We ran DFT-PBE on C2 Li4 O5 S1 (C2) (remark: doubtful) and found that its hole mass (harmonic mean over directions) is 2.507 m_e.